Computed values

| crystal | space group | case | functional | remark | result |
|---|---|---|---|---|---|
| InAl2BAs4(11-20) surface | R3m | 3.9-Å-thick slab | PBEsol | - | surface energy 0.42 J/m² |
| Y2O2BrI | P4mm | neutral Br vacancy, 48-atom host supercell, chemical potentials taken from the elemental phases | HSE06+D3(BJ) | doubtful: it includes the strain energy of another functional's geometry | formation energy 4.82 eV |